Simulation summary

Rh2SnS3 [P-3m1]; r2SCAN; average Bader charge of Rh 0.27 e; average Bader charge of Sn 1.09 e; average Bader charge of S -0.54 e